crystal; space group; case; functional; remark; result
diamond cubic Si; Fd3̄m, no. 227; boron–iron defect pair (B_Si–Feᵢ), charge +1, Cs but nearly C3v symmetry, local vibrational mode: the 2nd highest of 2; r2SCAN meta-GGA; -; "harmonic vibrational frequency shift on substituting ¹⁰B for the defect's ¹¹B 19.1 1/cm; ²⁸Si→³⁰Si isotope shift of the harmonic frequency for one Si atom 2.12 Å from the defect's B -2.6 1/cm"
amorphous InGaZnO₄ slab bearing 6.9 OH per square nanometer of surface; -; "band of the antisymmetric deformation of SiH3 bonded to O (the lower in wavenumber of 2 such; one mode per cell) at the reacting site before the step O-SiH3* + H2O → O-SiH2(OH)* + H2 (earlier: SiH3(NiPr2) binds at O-H and loses NiPr2 as HNiPr2), 1.2 nm² per periodic cell"; GGA-PBEsol; "not checked against measurements; one small patch, and a learned potential made the glass; rough, from few k-points"; IR intensity per cell summed over both in-plane directions 130 km/mol
the gas-phase protolysis Sc(OH)Br2 + H2O → Sc(OH)2Br + HBr; -; -; collision-limit rate theory on r2SCAN-D4//ωB97X-D3(BJ); "the same calculation in ωB97M-V missed its lab check on rates; no saddle was found, and the real rate may be far lower; the pair may be trapped as a complex"; "upper-bound log₁₀[k∞(100 °C)/(cm³ molec⁻¹ s⁻¹)] -14.6; upper-bound log₁₀[k∞(200 °C)/(cm³ molec⁻¹ s⁻¹)] -13.4; upper-bound log₁₀[k∞(300 °C)/(cm³ molec⁻¹ s⁻¹)] -12.6; upper-bound log₁₀[k∞(400 °C)/(cm³ molec⁻¹ s⁻¹)] -12.0"
beta-N₄Si₃; -; silicon–titanium defect pair (Si_N–Ti_Si), charge state +2, Cs symmetry; r2SCAN meta-GGA; the ground state's spin is unsure; "defect bond length d_Si-N (shortest) 1.666 Å; total spin magnetic moment 3 Bohr magnetons"
P on Si's site with added H near the interface of pseudomorphic Si0.5Ge0.5 on Si(001); -; 3.4 Å deep in Si, measured from interface 1; TASK; "one site in one model; one charge is only metastable; the passivant doesn't stay bonded at the defect; the same calculation in HSE06 missed its lab check"; +2/+1 trap level above the Si₀.₅Ge₀.₅ valence band edge -0.27 eV
reaction I2* → 2 I* on Ru/Si-terminated CsCl-type RuSi(110); -; -; harmonic transition-state theory on RPBE//rev-vdW-DF2; "no saddle, as the path falls straight to the products; a reactant or product has no intact minimum"; common logarithm of the rate constant of the back reaction in s⁻¹ per site, at 300 °C and unit coverages -1.5
gaseous ZnMe(NC4H8); -; name: methyl(pyrrolidino)zinc; G0W0@ωB97X-D3(BJ)//ωB97X-D3(BJ); -; EB of occupied level 1 (numbered from the HOMO, degenerate levels grouped) 7.7 eV
CH₃CHCHC* → CH₂CHCHC* + H* on Al/Cu-terminated θ-CuAl₂(101); -; -; RPBE//rev-vdW-DF2; -; Ea from the adsorbed reactant 1.34 eV
indium zinc oxide (amorphous, 1 In per 1 Zn); -; "O atom (bonded to 1 In and 2 Zn; 3.93 Å from the defect) at an O vacancy (charge 0; the missing O was bonded to 1 In and 2 Zn; nearest metals Zn at 1.4 Å, Zn at 1.7 Å, In at 1.9 Å, Zn at 3.4 Å and Zn at 3.5 Å)"; r2SCAN meta-GGA; "not checked against measurements; a learned potential made the glass; with the core hole its sign may differ"; "O 1s XPS binding energy shift (initial-state approximation) referenced to the mean of all O sites in the defect-free film -0.15 eV; initial-state O 1s core-level binding energy shift relative to the same atom in the defect-free structure -0.01 eV"
adsorbate-free W(110); -; C atom (bonded to 3 H and S) of intact adsorbed MeSO3H, 0.88 nm⁻² coverage; PBEsol ΔSCF on r2SCAN+rVV10 geometries; "its lab check passed, but had no case like this; at best metastable, as a reacted form is lower"; C 1s core-level binding energy relative to EF (calibrated against one experimental peak) 285.76 eV
the first transition state in the aqueous cleavage of the Si-H bond of Si(SiH3)3-H (a cluster model of silicon) by HF; -; "6 further explicit waters, etchant at 1 mol/L, associative path; at this point: Si-F forms and 2 H transfers"; ωB97M-V/SMD//B3LYP-D4; -; "WBI(Si–H_leaving) 0.88; IAO partial charge of the central Si 0.33 e; IAO atomic charge on the departing H atom -0.16 e; Wiberg bond index (WBI) for the incipient Si–F bond 0.25"
fluorinated monoclinic HfO₂(1̄11) surface (18.3 F/nm²); -; "C atom (bonded to 3 H and C; C-C 1.54 Å; one of 2 alike) of intact adsorbed AlEt3, 0.76 nm⁻² coverage"; HSE06 ΔSCF on r2SCAN+rVV10 geometries; "its lab check passed, but had no case like this; the surface is metastable, as it has a lower form; partly dissociated, with a bond stretched by over 18%; a bond of the surface opens"; binding energy Eb of the carbon 1s level with respect to the vacuum level of the surface without adsorbates (calibrated to one measured line) 290.35 eV
a single N adatom on bare WC(0001), ending in W; -; -; r2SCAN+rVV10; this method missed its lab check on barriers; lowest hopping diffusion barrier 1.010 eV
Ti; P6₃/mmc, no. 194; interstitial iridium; optB86b-vdW on r2SCAN geometries; not checked against measurements; solution energy of Ir relative to bulk Ir 0.30 eV
SiH₂I₂ on Ni/Si-terminated NiSi(111) with 6.9 preadsorbed Cl atoms/nm²; -; slab cell with a surface area of 1.16 nm²; optB88-vdW//rev-vdW-DF2; "the same calculation in rev-vdW-DF2 missed its lab check on clean surfaces; it may split as it lands; an adsorbed state may be short-lived; it binds differently on the clean surface"; ΔE_ads relative to the clean surface (positive = weaker adsorption) 0.13 eV
surface decomposition of SiF₃CH₃* to SiF₂CH₃* + F* on the Si termination of Mo₅Si₃(110); -; -; RPBE//rev-vdW-DF2; the reactant is unbound in this method, so this means little; Ea from the adsorbed reactant 1.26 eV